Relaxed structures from a DFT study of these cases:
- a Si vacancy with added 2 H near the interface of pseudomorphic Si0.75Ge0.25 on Si(001)
- a Si vacancy near the interface of pseudomorphic Si0.75Ge0.25 on Si(001)

They can include metastable forms and reference structures, such as a clean host or a free molecule. Learned potentials proposed many of the starting structures, and made any amorphous part.

A periodic cell (Ge30H2Si209), relaxed in r2SCAN:
241
Lattice="12.174 0 0 0 12.174 0 0 0 32.9198" pbc="T T T"
Si 7.913 0.601 0.686
Si 11.563 1.855 0.69
Si 3.037 3.032 0.709
Si 6.68 4.288 0.69
Ge 10.345 5.478 0.713
Si 1.829 6.682 0.707
Si 5.47 7.924 0.706
Ge 9.122 9.135 0.712
Ge 0.629 10.308 0.688
Si 4.271 11.563 0.713
Ge 0.013 0.025 2.081
Si 3.661 1.214 2.075
Ge 7.31 2.446 2.082
Si 10.971 3.636 2.101
Si 2.407 4.849 2.062
Si 6.106 6.108 2.058
Si 9.752 7.311 2.119
Si 1.229 8.478 2.103
Si 4.857 9.735 2.086
Si 8.472 10.979 2.082
Ge 4.248 5.495 3.439
Si 7.913 6.711 3.438
Si 1.865 0.608 3.458
Si 5.468 1.799 3.457
Si 9.166 3.034 3.47
Si 0.603 4.273 3.459
Si 11.582 7.896 3.475
Si 3.037 9.13 3.46
Si 6.673 10.35 3.456
Ge 10.306 11.569 3.487
Si 6.088 0.002 4.827
Si 3.61 7.317 4.84
Si 7.3 8.517 4.792
Si 10.97 9.714 4.823
Si 2.458 10.968 4.812
Si 9.73 1.248 4.88
Ge 1.216 2.428 4.862
Ge 4.866 3.624 4.876
Ge 8.536 4.879 4.851
Si 0.005 6.077 4.854
Si 7.896 0.642 6.197
Si 1.82 6.683 6.227
Ge 5.479 7.885 6.198
Ge 9.141 9.079 6.205
Ge 0.611 10.375 6.217
Si 4.254 11.611 6.177
Si 11.546 1.815 6.263
Si 3.026 3.05 6.285
Si 6.709 4.25 6.254
Si 10.386 5.463 6.252
Si 3.647 1.208 7.601
Si 7.31 2.429 7.599
Si 10.981 3.641 7.623
Si 2.424 4.88 7.631
Si 6.082 6.052 7.613
Si 9.73 7.246 7.625
Si 1.191 8.506 7.571
Ge 4.876 9.793 7.58
Ge 8.55 10.991 7.595
Si 0 0.026 7.656
Si 5.475 1.826 8.939
Si 1.835 0.643 9.003
Si 9.153 2.999 8.957
Si 0.609 4.272 9.02
Si 4.266 5.451 8.982
Si 7.903 6.64 8.968
Ge 11.563 7.906 9.021
Ge 2.985 9.17 8.967
Si 6.713 10.378 8.96
Si 10.375 11.557 9.037
Si 4.868 3.61 10.326
Si 8.53 4.806 10.297
Ge 7.313 8.535 10.319
Ge 6.117 0.024 10.369
Si 9.745 1.204 10.371
Si 1.273 2.475 10.385
Si 0.024 6.074 10.427
Ge 3.621 7.298 10.358
Si 10.932 9.734 10.436
Si 2.366 10.99 10.378
Si 6.751 4.1 11.628
Si 5.438 8.029 11.677
Si 7.965 0.589 11.783
Ge 11.604 1.803 11.753
Si 3.085 3.1 11.777
Ge 10.289 5.5 11.757
Si 1.837 6.678 11.816
Si 9.095 9.111 11.797
Si 0.593 10.335 11.777
Ge 4.206 11.618 11.759
H 6.39 5.246 12.486
H 5.835 6.894 12.529
Si 7.374 2.413 13.122
Si 1.161 8.5 13.138
Si 3.628 1.276 13.153
Ge 11.04 3.685 13.189
Si 2.706 4.965 13.188
Si 9.431 7.235 13.177
Ge 4.826 9.754 13.18
Si 8.512 10.936 13.157
Si 0.009 12.135 13.169
Si 1.838 0.583 14.516
Ge 5.505 1.848 14.533
Si 9.138 3.09 14.539
Si 0.791 4.311 14.509
Ge 11.407 7.893 14.493
Si 10.34 11.548 14.516
Si 4.632 5.613 14.615
Si 7.527 6.583 14.613
Si 2.973 9.092 14.558
Si 6.7 10.347 14.558
Ge 9.723 1.223 15.908
Ge 1.255 2.437 15.909
Si 4.925 3.702 15.944
Si 8.474 4.876 15.925
Ge 0.017 6.073 15.914
Si 3.687 7.315 15.933
Si 7.258 8.512 15.929
Si 10.916 9.753 15.915
Si 2.424 10.944 15.902
Si 6.083 12.156 15.927
Si 7.883 0.594 17.307
Si 11.568 1.837 17.3
Si 3.094 3.069 17.295
Si 6.718 4.236 17.346
Si 10.32 5.464 17.281
Si 1.86 6.709 17.299
Si 5.459 7.961 17.334
Si 9.108 9.12 17.278
Si 0.592 10.351 17.264
Si 4.247 11.561 17.276
Si 12.171 0 18.642
Si 3.666 1.222 18.643
Si 9.737 7.301 18.638
Si 1.222 8.538 18.641
Si 7.309 2.411 18.689
Si 10.943 3.652 18.654
Si 2.444 4.877 18.655
Si 6.087 6.099 18.655
Si 4.854 9.771 18.685
Si 8.508 10.944 18.653
Si 1.828 0.615 19.998
Si 5.475 1.817 20.031
Si 9.135 3.033 20.031
Si 0.605 4.266 20.003
Si 4.265 5.486 20.02
Si 7.914 6.701 20.013
Si 11.567 7.915 19.997
Si 3.03 9.146 20.026
Si 6.692 10.356 20.031
Si 10.343 11.562 20.003
Si 6.088 0.001 21.394
Si 9.744 1.208 21.381
Si 1.215 2.437 21.363
Si 4.868 3.655 21.377
Si 8.521 4.871 21.373
Si 0 6.092 21.365
Si 3.648 7.312 21.375
Si 7.303 8.523 21.378
Si 10.955 9.739 21.364
Si 2.428 10.971 21.379
Si 7.917 0.609 22.743
Si 11.569 1.824 22.733
Si 3.038 3.047 22.73
Si 6.696 4.262 22.734
Si 10.349 5.481 22.729
Si 1.822 6.699 22.732
Si 5.475 7.915 22.735
Si 9.132 9.133 22.732
Si 0.601 10.354 22.732
Si 4.256 11.567 22.741
Si 12.172 0.002 24.098
Si 3.648 1.223 24.094
Si 7.306 2.438 24.096
Si 10.957 3.654 24.089
Si 2.43 4.872 24.091
Si 6.085 6.088 24.093
Si 9.74 7.305 24.091
Si 1.214 8.526 24.09
Si 4.867 9.74 24.096
Si 8.523 10.956 24.099
Si 4.258 5.478 25.45
Si 1.825 0.612 25.455
Si 5.477 1.828 25.451
Si 9.132 3.045 25.453
Si 0.606 4.264 25.452
Si 7.914 6.696 25.451
Si 11.564 7.916 25.453
Si 3.04 9.132 25.452
Si 6.694 10.348 25.454
Si 10.347 11.569 25.459
Si 6.084 0.001 26.812
Si 9.738 1.221 26.818
Si 1.216 2.439 26.814
Si 4.868 3.653 26.81
Si 8.52 4.869 26.813
Si 12.172 6.089 26.814
Si 3.649 7.305 26.808
Si 7.306 8.521 26.811
Si 10.957 9.741 26.815
Si 2.435 10.96 26.812
Si 7.908 0.61 28.173
Si 11.566 1.831 28.176
Si 3.044 3.046 28.172
Si 6.692 4.259 28.172
Si 10.344 5.477 28.172
Si 1.826 6.698 28.17
Si 5.478 7.91 28.165
Si 9.13 9.133 28.173
Si 0.611 10.35 28.171
Si 4.259 11.567 28.174
Si 0.004 0.002 29.531
Si 3.652 1.222 29.535
Si 7.297 2.433 29.535
Si 10.955 3.655 29.54
Si 2.436 4.873 29.53
Si 6.079 6.085 29.529
Si 9.733 7.302 29.528
Si 1.221 8.525 29.531
Si 4.873 9.735 29.524
Si 8.52 10.96 29.533
Si 1.828 0.609 30.895
Si 5.473 1.828 30.903
Si 9.123 3.041 30.893
Si 0.615 4.265 30.892
Si 4.256 5.48 30.898
Si 7.902 6.697 30.884
Si 11.564 7.909 30.878
Si 3.054 9.125 30.89
Si 6.692 10.349 30.889
Si 10.351 11.574 30.887
Si 8.495 4.868 32.239
Si 0.019 6.098 32.245
Si 7.276 8.515 32.243
Si 10.953 9.736 32.221
Si 2.474 10.959 32.24
Si 9.741 1.22 32.259
Si 1.22 2.438 32.254
Si 4.857 3.655 32.264
Si 3.65 7.303 32.267
Si 6.086 12.171 32.257

A periodic cell (Ge30H2Si209, charge -1, net moment 1 μB), relaxed in r2SCAN:
241
Lattice="12.174 0 0 0 12.174 0 0 0 32.9198" pbc="T T T"
Si 7.907 0.605 0.691
Si 11.556 1.857 0.696
Si 3.031 3.037 0.714
Si 6.674 4.292 0.693
Ge 10.338 5.481 0.715
Si 1.823 6.687 0.711
Si 5.464 7.93 0.711
Ge 9.116 9.14 0.718
Ge 0.622 10.313 0.695
Si 4.262 11.57 0.72
Ge 0.002 0.028 2.093
Si 3.649 1.221 2.086
Ge 7.301 2.449 2.087
Si 10.961 3.639 2.106
Si 2.399 4.854 2.067
Si 6.097 6.113 2.061
Si 9.742 7.312 2.123
Si 1.221 8.482 2.11
Si 4.849 9.743 2.093
Si 8.463 10.984 2.09
Ge 4.24 5.502 3.446
Si 7.902 6.716 3.444
Si 1.85 0.617 3.473
Si 5.459 1.806 3.466
Si 9.154 3.042 3.478
Si 0.593 4.279 3.465
Si 11.57 7.897 3.48
Si 3.029 9.138 3.469
Si 6.662 10.36 3.468
Ge 10.293 11.575 3.502
Si 6.077 0.013 4.844
Si 3.601 7.324 4.848
Si 7.284 8.522 4.799
Si 10.953 9.712 4.831
Si 2.45 10.977 4.825
Si 9.711 1.258 4.893
Ge 1.193 2.44 4.878
Ge 4.858 3.632 4.885
Ge 8.52 4.885 4.862
Si 12.166 6.08 4.863
Si 7.879 0.665 6.222
Si 1.81 6.685 6.231
Ge 5.468 7.89 6.213
Ge 9.121 9.081 6.216
Ge 0.597 10.376 6.218
Si 4.245 11.62 6.198
Si 11.514 1.84 6.285
Si 3.015 3.054 6.289
Si 6.694 4.261 6.274
Si 10.369 5.469 6.261
Si 12.158 0.033 7.646
Si 3.643 1.226 7.62
Si 7.29 2.452 7.638
Si 2.416 4.88 7.634
Si 6.064 6.06 7.638
Si 9.701 7.243 7.637
Si 1.181 8.508 7.575
Ge 4.868 9.797 7.6
Ge 8.536 11.001 7.599
Si 10.924 3.66 7.663
Si 1.819 0.634 8.989
Si 5.453 1.87 8.985
Si 9.083 3.072 9.042
Si 0.594 4.27 9.007
Si 4.25 5.437 9.001
Si 7.885 6.639 9.002
Ge 11.541 7.915 9.01
Ge 2.976 9.156 8.981
Si 6.71 10.396 8.977
Si 10.361 11.588 9.03
Ge 7.32 8.551 10.33
Ge 6.109 0.046 10.377
Si 9.707 1.227 10.374
Si 1.232 2.451 10.36
Si 4.873 3.648 10.409
Si 0 6.073 10.399
Ge 3.619 7.284 10.376
Si 10.942 9.767 10.413
Si 2.372 10.993 10.374
Si 8.359 4.844 10.453
Ge 11.572 1.799 11.747
Si 3.024 3.057 11.745
Ge 10.277 5.498 11.733
Si 5.462 7.986 11.681
Si 7.936 0.643 11.801
Si 1.802 6.66 11.796
Si 9.126 9.162 11.779
Si 0.604 10.342 11.769
Ge 4.216 11.594 11.765
Si 6.534 4.349 11.905
H 5.876 6.785 12.435
Si 3.61 1.256 13.145
Si 7.287 2.486 13.109
Si 9.71 7.341 13.14
Si 1.254 8.523 13.12
Ge 10.944 3.662 13.18
Si 2.476 4.86 13.155
Ge 4.883 9.73 13.18
Si 8.53 10.977 13.15
Si 0.009 12.137 13.16
H 6.796 6.315 13.92
Si 4.412 5.419 14.365
Si 1.835 0.564 14.511
Ge 5.482 1.819 14.532
Si 9.073 3.073 14.527
Si 0.657 4.255 14.502
Ge 11.571 7.947 14.504
Si 3.045 9.074 14.547
Si 10.356 11.555 14.517
Si 8.015 6.745 14.644
Si 6.744 10.351 14.551
Si 3.733 7.204 15.807
Ge 9.72 1.227 15.9
Ge 1.243 2.417 15.906
Si 4.87 3.696 15.882
Si 8.555 4.875 15.944
Ge 0.046 6.067 15.918
Si 10.962 9.772 15.92
Si 2.448 10.922 15.888
Si 6.09 12.143 15.918
Si 7.349 8.559 15.951
Si 5.487 7.901 17.239
Si 7.887 0.594 17.297
Si 11.568 1.826 17.3
Si 3.098 3.045 17.282
Si 6.697 4.269 17.261
Si 10.368 5.456 17.308
Si 1.922 6.696 17.256
Si 9.161 9.156 17.305
Si 0.626 10.351 17.269
Si 4.261 11.542 17.266
Si 3.669 1.205 18.632
Si 7.302 2.442 18.633
Si 2.462 4.865 18.636
Si 6.101 6.092 18.628
Si 9.76 7.304 18.642
Si 1.249 8.512 18.616
Si 4.873 9.717 18.622
Si 0.013 12.169 18.643
Si 10.975 3.644 18.668
Si 8.533 10.964 18.665
Si 1.841 0.607 19.999
Si 5.487 1.819 20.001
Si 9.132 3.038 20.003
Si 0.635 4.261 20.005
Si 4.281 5.478 20
Si 7.924 6.698 19.996
Si 11.594 7.909 19.989
Si 3.054 9.128 19.998
Si 6.695 10.335 19.997
Si 10.364 11.569 20.013
Si 9.749 1.219 21.37
Si 1.234 2.433 21.363
Si 4.88 3.649 21.361
Si 8.529 4.869 21.359
Si 0.016 6.087 21.361
Si 3.662 7.302 21.36
Si 7.312 8.517 21.363
Si 10.972 9.732 21.359
Si 2.445 10.954 21.361
Si 6.095 12.166 21.359
Si 7.92 0.601 22.723
Si 11.577 1.83 22.724
Si 3.055 3.044 22.725
Si 6.705 4.258 22.723
Si 10.358 5.478 22.718
Si 1.837 6.697 22.725
Si 5.485 7.91 22.724
Si 9.141 9.127 22.72
Si 0.618 10.347 22.723
Si 4.269 11.565 22.723
Si 0.006 0 24.084
Si 3.66 1.217 24.085
Si 7.311 2.43 24.083
Si 10.964 3.655 24.085
Si 2.441 4.869 24.086
Si 6.092 6.084 24.085
Si 9.746 7.301 24.082
Si 1.224 8.522 24.087
Si 4.876 9.738 24.084
Si 8.53 10.952 24.086
Si 1.831 0.612 25.445
Si 5.484 1.825 25.445
Si 9.136 3.041 25.444
Si 0.614 4.264 25.448
Si 4.266 5.478 25.446
Si 7.919 6.693 25.444
Si 11.569 7.913 25.446
Si 3.049 9.133 25.445
Si 6.701 10.346 25.445
Si 10.354 11.567 25.447
Si 9.742 1.218 26.811
Si 1.22 2.438 26.809
Si 4.872 3.65 26.806
Si 8.522 4.865 26.807
Si 0.001 6.089 26.81
Si 3.655 7.305 26.804
Si 7.309 8.519 26.806
Si 10.96 9.74 26.808
Si 2.438 10.96 26.806
Si 6.089 12.172 26.807
Si 7.911 0.609 28.169
Si 11.568 1.831 28.172
Si 3.047 3.047 28.169
Si 6.694 4.259 28.17
Si 10.346 5.475 28.168
Si 1.829 6.7 28.168
Si 5.48 7.911 28.163
Si 9.132 9.133 28.169
Si 0.613 10.351 28.167
Si 4.261 11.568 28.17
Si 0.004 0.003 29.529
Si 3.651 1.222 29.534
Si 7.298 2.432 29.534
Si 10.955 3.654 29.538
Si 2.436 4.874 29.529
Si 6.078 6.085 29.528
Si 9.733 7.302 29.526
Si 1.221 8.527 29.53
Si 4.872 9.736 29.523
Si 8.52 10.96 29.532
Si 1.826 0.612 30.896
Si 5.471 1.83 30.903
Si 9.122 3.042 30.894
Si 0.613 4.267 30.892
Si 4.254 5.483 30.899
Si 7.9 6.7 30.885
Si 11.562 7.911 30.878
Si 3.052 9.129 30.891
Si 6.689 10.352 30.89
Si 10.349 11.575 30.887
Si 8.491 4.869 32.24
Si 0.014 6.1 32.246
Si 7.271 8.518 32.245
Si 10.949 9.738 32.224
Si 2.468 10.963 32.244
Si 6.08 0 32.261
Si 9.737 1.221 32.261
Si 1.215 2.44 32.257
Si 4.852 3.657 32.266
Si 3.646 7.307 32.269

A periodic cell (Ge30H2Si209, charge -2), relaxed in r2SCAN:
241
Lattice="12.174 0 0 0 12.174 0 0 0 32.9198" pbc="T T T"
Si 7.913 0.601 0.691
Si 11.562 1.856 0.695
Si 3.035 3.034 0.712
Si 6.678 4.288 0.694
Ge 10.34 5.478 0.716
Si 1.826 6.685 0.71
Si 5.466 7.926 0.708
Ge 9.12 9.136 0.715
Ge 0.626 10.311 0.691
Si 4.268 11.565 0.714
Ge 0.011 0.026 2.091
Si 3.658 1.215 2.079
Ge 7.308 2.444 2.088
Si 10.965 3.634 2.108
Si 2.404 4.851 2.065
Si 6.101 6.108 2.06
Si 9.744 7.31 2.124
Si 1.224 8.479 2.109
Si 4.852 9.738 2.089
Si 8.469 10.977 2.09
Ge 4.246 5.495 3.446
Si 7.905 6.71 3.444
Si 1.867 0.605 3.468
Si 5.466 1.795 3.465
Si 9.162 3.03 3.483
Si 0.6 4.275 3.462
Si 11.575 7.895 3.481
Si 3.034 9.129 3.467
Si 6.668 10.348 3.463
Ge 10.304 11.565 3.499
Si 7.287 8.515 4.801
Si 10.965 9.708 4.837
Si 2.46 10.964 4.827
Si 6.082 12.171 4.84
Si 9.716 1.239 4.895
Ge 1.214 2.43 4.864
Ge 4.867 3.622 4.883
Ge 8.528 4.876 4.859
Si -0.001 6.077 4.86
Si 3.608 7.317 4.85
Si 7.883 0.626 6.224
Si 1.816 6.682 6.232
Ge 5.473 7.882 6.221
Ge 9.127 9.082 6.213
Ge 0.615 10.36 6.231
Si 4.258 11.595 6.201
Si 11.542 1.815 6.26
Si 3.026 3.048 6.289
Si 6.704 4.251 6.27
Si 10.376 5.468 6.257
Si 3.643 1.205 7.605
Si 7.3 2.426 7.615
Si 10.974 3.641 7.619
Si 2.431 4.881 7.633
Si 6.075 6.047 7.638
Si 9.705 7.25 7.63
Si 1.206 8.495 7.596
Ge 4.877 9.78 7.624
Ge 8.514 10.964 7.638
Si 12.168 0.023 7.65
Si 1.829 0.626 8.998
Si 5.464 1.817 8.959
Si 9.151 3.005 8.963
Si 0.61 4.268 9.003
Si 4.254 5.46 9.007
Si 7.889 6.66 8.994
Ge 11.544 7.912 9.004
Ge 3.005 9.117 9.023
Si 6.709 10.302 9.047
Si 10.367 11.563 9.029
Si 4.849 3.607 10.337
Si 8.517 4.814 10.296
Ge 6.107 0.006 10.38
Si 9.728 1.205 10.369
Si 1.256 2.458 10.366
Si 0.018 6.078 10.389
Si 10.931 9.75 10.42
Si 2.377 10.978 10.379
Ge 3.71 7.282 10.471
Ge 7.198 8.428 10.474
Si 6.721 4.166 11.625
Ge 11.586 1.802 11.744
Ge 10.305 5.502 11.728
Si 7.942 0.627 11.792
Si 3.042 3.081 11.766
Si 1.808 6.674 11.781
Si 9.095 9.143 11.765
Si 0.597 10.337 11.769
Ge 4.218 11.564 11.783
Si 5.491 7.606 12.036
H 6.318 5.445 12.293
Si 3.613 1.254 13.135
Si 7.316 2.462 13.126
Si 9.7 7.34 13.136
Si 1.253 8.527 13.124
Ge 4.881 9.649 13.149
Si 8.52 10.962 13.148
Ge 10.958 3.668 13.177
Si 2.487 4.906 13.17
Si 0.009 12.139 13.158
H 6.761 6.301 13.944
Si 4.388 5.636 14.363
Si 1.829 0.591 14.51
Ge 5.459 1.885 14.527
Si 9.089 3.097 14.534
Si 0.668 4.276 14.495
Ge 11.56 7.955 14.498
Si 6.704 10.37 14.535
Si 10.346 11.564 14.508
Si 8 6.746 14.636
Si 3.028 9.121 14.557
Si 4.856 3.814 15.829
Si 6.075 0.01 15.899
Ge 9.719 1.237 15.899
Ge 1.242 2.444 15.904
Ge 0.038 6.083 15.918
Si 3.658 7.277 15.869
Si 7.324 8.575 15.935
Si 10.948 9.782 15.915
Si 2.43 10.958 15.891
Si 8.554 4.896 15.951
Si 3.115 3.086 17.25
Si 6.68 4.298 17.248
Si 5.469 7.931 17.244
Si 7.873 0.616 17.288
Si 11.566 1.847 17.299
Si 10.366 5.473 17.31
Si 1.877 6.734 17.295
Si 9.14 9.168 17.294
Si 0.608 10.375 17.268
Si 4.251 11.577 17.258
Si 0.001 0.016 18.644
Si 3.659 1.243 18.617
Si 7.287 2.467 18.62
Si 2.454 4.883 18.631
Si 6.092 6.118 18.623
Si 9.748 7.323 18.64
Si 1.216 8.547 18.639
Si 4.864 9.75 18.62
Si 10.967 3.661 18.668
Si 8.519 10.982 18.655
Si 1.835 0.631 19.994
Si 5.477 1.841 19.994
Si 9.117 3.057 19.997
Si 0.632 4.276 20.002
Si 4.272 5.499 19.995
Si 7.915 6.716 19.994
Si 11.569 7.937 20.003
Si 3.044 9.154 19.996
Si 6.686 10.359 19.996
Si 10.349 11.588 20.008
Si 6.086 0.016 21.357
Si 9.735 1.237 21.365
Si 1.225 2.449 21.364
Si 4.873 3.669 21.357
Si 8.52 4.888 21.356
Si 0.008 6.104 21.356
Si 3.654 7.323 21.355
Si 7.303 8.537 21.36
Si 10.952 9.757 21.366
Si 2.437 10.976 21.358
Si 7.911 0.619 22.723
Si 11.567 1.844 22.721
Si 3.049 3.059 22.722
Si 6.697 4.274 22.721
Si 10.352 5.491 22.714
Si 1.831 6.713 22.72
Si 5.478 7.927 22.72
Si 9.127 9.147 22.724
Si 0.611 10.364 22.718
Si 4.262 11.582 22.72
Si -0.001 0.014 24.081
Si 3.654 1.232 24.083
Si 7.304 2.446 24.081
Si 10.957 3.668 24.084
Si 2.435 4.885 24.081
Si 6.086 6.099 24.081
Si 9.74 7.315 24.079
Si 1.217 8.537 24.083
Si 4.87 9.753 24.08
Si 8.518 10.97 24.088
Si 1.826 0.623 25.443
Si 5.479 1.837 25.444
Si 9.131 3.053 25.444
Si 0.61 4.275 25.445
Si 4.261 5.489 25.442
Si 7.915 6.704 25.442
Si 11.564 7.924 25.444
Si 3.044 9.145 25.442
Si 6.693 10.359 25.447
Si 10.348 11.578 25.445
Si 6.083 0.009 26.808
Si 9.739 1.228 26.808
Si 1.217 2.448 26.806
Si 4.868 3.662 26.804
Si 8.518 4.876 26.806
Si 12.17 6.098 26.806
Si 3.651 7.316 26.801
Si 7.306 8.529 26.803
Si 10.956 9.749 26.805
Si 2.434 10.97 26.804
Si 7.909 0.616 28.167
Si 11.566 1.838 28.169
Si 3.044 3.054 28.167
Si 6.692 4.266 28.168
Si 10.344 5.482 28.166
Si 1.827 6.707 28.164
Si 5.478 7.918 28.161
Si 9.13 9.139 28.167
Si 0.61 10.358 28.163
Si 4.257 11.576 28.17
Si 0.002 0.009 29.527
Si 3.65 1.228 29.532
Si 7.297 2.438 29.532
Si 10.954 3.659 29.537
Si 2.434 4.88 29.527
Si 6.077 6.09 29.526
Si 9.732 7.307 29.525
Si 1.219 8.532 29.526
Si 4.87 9.742 29.52
Si 8.52 10.965 29.53
Si 1.826 0.615 30.894
Si 5.473 1.832 30.901
Si 9.123 3.044 30.893
Si 0.613 4.27 30.892
Si 4.254 5.484 30.898
Si 7.901 6.701 30.884
Si 11.563 7.913 30.877
Si 3.052 9.13 30.888
Si 6.691 10.353 30.887
Si 10.349 11.578 30.886
Si 8.492 4.87 32.239
Si 0.015 6.101 32.246
Si 7.272 8.519 32.243
Si 10.951 9.738 32.22
Si 2.47 10.964 32.24
Si 6.085 -0.001 32.258
Si 9.74 1.222 32.261
Si 1.216 2.441 32.255
Si 4.855 3.657 32.265
Si 3.646 7.308 32.267
